Computed values

Q: What does PBEsol+D3 give for ordered In0.5Al0.5N (space group #160) (remark: doubtful: it includes the strain energy of another functional's geometry)?
A: The ΔE_f is -0.82 eV per atom.

Q: What does PBE+D3 give for a neutral arsenic vacancy defect (VAs) (site 2 of 5) in Ga3Al3As5Sb (space group #156) (periodic cell with 36 atoms) (remark: doubtful: the moment doesn't fit the electron count, so bands are partly filled on this k-mesh)?
A: The calculated highest occupied to lowest unoccupied eigenvalue gap is 0.000 eV.

Q: What does HSE06@PBE give for the (100) face of alpha-CsHF2 (9.2 Å thin film)?
A: The calculated bandgap energy is 8.34 eV.

Q: What does DFT-PBEsol give for the (10-10) face of wurtzite ZnS (6.6 Å thin film)?
A: The surface energy per unit area is 0.47 J m-2.

Q: What does DFT-PBE give for the (001) face of LaMnSi2 (space group #63) (8.1 Å thin film)?
A: The E_vac − E_F is 3.59 eV.

Task: estimate the revTPSS result for neutral arsenic on the tantalum site (AsTa) in TaAsO5 (space group #62) (28-atom supercell, elemental reference states) (remark: doubtful: it includes the strain energy of another functional's geometry).
Answer: defect formation energy 7.77 eV

Task: estimate the DFT (LDA) result for ordered Sn0.5Ge0.5SSe (space group #12) (remark: without LO-TO splitting).
Answer: maximum zone-center phonon frequency (no LO-TO splitting) 330 cm-1

Q: What does PET-OMAD-S (machine-learned potential) give for Zn substituting for In in PtInGa (space group F-43m) (1 in 8)?
A: The substitutional energy is 0.20 eV.

Q: What does DFT (r2SCAN) give for InAlO3 (space group #161)?
A: The volume per atom is 10.2 Å³ per atom.

Q: What does DFT-PBE give for a neutral tellurium vacancy defect (VTe) in ordered MnSe0.5Te0.5 (space group #8) (32-atom supercell, elemental reference states) (remark: doubtful: the cell, or its vacuum, may be too small for this result)?
A: The defect formation energy is 2.49 eV.

Task: estimate the DFT (r2SCAN) result for P substituting for S in a sheet of TiSnSSe3 (1 in 6).
Answer: E_vac − E_F 6.03 eV

Task: estimate the rev-vdW-DF2 result for ordered Sn0.5Ge0.5Te0.5Se0.5 (space group #6).
Answer: volume per atom 27.9 Å³ per atom